Calculated properties

Compound; Symmetry; Method; Remark; E_form [eV atom⁻¹]
orthorhombic Ca₅SSe₄; No. 71; HSE06; doubtful: it includes the strain energy of another functional's geometry; -2.23